According to r2SCAN+rVV10, orthorhombic K<sub>2</sub>LiBi (space group Cmcm) has a hull distance of 5 meV per atom, an energy of cohesion of 2.05 eV/atom, a ρ of 3.33 g/cm^3 and an E<sub>form</sub> (SOC) of -0.538 eV/atom.
At the r2SCAN shifted to the HSE06 gap level, BaAu(HF2)F4 (space group P-1) shows an energy at which direct absorption first reaches 1 per micrometre of 5.02 eV, a calculated optical absorption onset relative to E<sub>g</sub> of 0.28 eV, an energy at which direct absorption first reaches 10 per micrometre of 6.68 eV, a direct contribution to the absorption coefficient at 589 nm of 0.00 per μm and an ideal solar cell efficiency for a 0.5 μm thick absorber with direct absorption only of 0.0 %.
At the r²SCAN level, Na3Sc2ZrS6 (space group C2/m) shows a formation energy per atom of -1.9 eV/atom.
At the r2SCAN+rVV10 level, monoclinic C<sub>12</sub>H<sub>10</sub>Cl<sub>2</sub>HgN<sub>4</sub>O<sub>2</sub> (space group P2/c) shows a d<sub>NN</sub>(N–H) of 1.03 Å, a d<sub>NN</sub>(C–H) of 1.08 Å, a d<sub>NN</sub>(C–O) of 1.24 Å, a d<sub>NN</sub>(C–N) of 1.33 Å, a smallest carbon–carbon separation d<sub>min</sub> of 1.39 Å and a d<sub>NN</sub>(Hg–Cl) of 2.36 Å.
According to r²SCAN, tetragonal Pt<sub>2</sub>Ge (space group I4/mmm) has a DOS at the Fermi level of 0.25 per eV per atom.
According to r²SCAN, monoclinic Hf<sub>4</sub>Ni<sub>2</sub>SbP (space group Pm) has a real part of the relative permittivity at 633 nm of 2.6 and an imaginary part of the dielectric function at 633 nm of 14.
According to r2SCAN+U, cubic Fr<sub>2</sub>TlCrF<sub>6</sub> (space group Fm-3m) has a formation energy per atom of -2.9 eV/atom.
According to r2SCAN+rVV10, tetragonal BaSr<sub>3</sub>Sb<sub>2</sub>O (space group I4mm) has a slope of E<sub>g</sub> versus pressure of -49.6 meV/GPa, a calculated volumetric deformation potential of the energy gap of 2.06 eV, a calculated rate of change of the minimum vertical gap with the natural logarithm of volume of 2.06 eV and a modulus of hydrostatic compression of 41.5 GPa.
At the HSE06 level, TmHo$_2$K$_3$Se$_6$ (space group C2/m) (remark: 4f levels left out) shows a calculated minimum vertical gap between the valence and conduction bands of 3.31 eV.
According to r²SCAN, triclinic NiSi<sub>3</sub>P<sub>2</sub> (space group P1) (remark: metallic, and in good metals electrons carry most of the heat) has a B/G of 1.34, a compressional wave velocity of 8.09 km/s, a S-wave velocity V<sub>S</sub> of 4.95 km/s, an average sound velocity of 5.46 km/s, a Debye temperature (Θ<sub>D</sub>) of 650 K and an amorphous limit of the lattice thermal conductivity of 1.6 W/(m·K).
According to r2SCAN+SOC, monoclinic Ba<sub>2</sub>BiV<sub>3</sub>O<sub>11</sub> (space group P2<sub>1</sub>/c) has a r2SCAN band gap with spin-orbit coupling of 3.21 eV.
At the r²SCAN level, tetragonal BaTiCuAs<sub>2</sub> (space group I-4m2) shows a bulk modulus B<sub>0</sub> of 62 GPa.
At the r²SCAN level, orthorhombic Nb<sub>5</sub>P<sub>3</sub> (space group Pnma) shows a formation energy per atom of -1.0 eV/atom.
At the r²SCAN level, hexagonal YAu<sub>2</sub>Al (space group P6<sub>3</sub>/mmc) shows a formation energy per atom of -0.8 eV/atom.
According to r2SCAN+rVV10 shifted to the HSE06 gap, monoclinic CsAgSrBr<sub>4</sub> (space group P2<sub>1</sub>/m) has a n (E ∥ b, λ = 589 nm) of 1.82, a refractive index n at 40° from [100] (λ = 589 nm) of 1.84 and a principal index of refraction at λ = 589 nm with vibration direction 19° from c of 1.87.
At the r²SCAN level, cubic Ni<sub>3</sub>VTe<sub>4</sub> (space group P-43m) shows a calculated energy gap including spin-orbit interaction of 0.00 eV.
According to r²SCAN, monoclinic PbU<sub>2</sub>S<sub>5</sub> (space group P2<sub>1</sub>/c) has a net magnetization of 0.25 T.
At the r²SCAN level, orthorhombic LaSn<sub>5</sub> (space group Immm) shows a cell volume per atom of 28 Å^3/atom.
At the r2SCAN shifted to the HSE06 gap level, orthorhombic CsPr(SO<sub>4</sub>)<sub>2</sub> (space group Pnna) shows a n<sub>a</sub>(589 nm) of 1.66, a n (E ∥ b, λ = 589 nm) of 1.63 and a n<sub>c</sub>(589 nm) of 1.67.
At the r2SCAN+U level, orthorhombic Ag<sub>2</sub>FeF<sub>5</sub> (space group Immm) shows a bulk modulus B<sub>0</sub> of 66 GPa.
According to r²SCAN, cubic Ba<sub>8</sub>SrB<sub>6</sub>N<sub>12</sub> (space group Pm-3m) has a modulus of hydrostatic compression of 67.8 GPa.
According to r2SCAN+rVV10, monoclinic TlCuAsCl<sub>6</sub> (space group C2) has a cell volume per atom of 26 Å^3/atom.
According to r2SCAN shifted to the HSE06 gap, triclinic Ag<sub>2</sub>Se<sub>2</sub>O<sub>7</sub> (space group P-1) has a calculated optical absorption onset relative to E<sub>g</sub> of 0.58 eV, an energy at which direct absorption first reaches 10 per micrometre of 4.27 eV, a direct contribution to the absorption coefficient at 589 nm of 0.00 per μm and an ideal solar cell efficiency for a 0.5 μm thick absorber with direct absorption only of 3.0 %.
According to r2SCAN+rVV10, GaTeCl (space group Pnnm) has a bulk modulus B<sub>0</sub> of 22 GPa.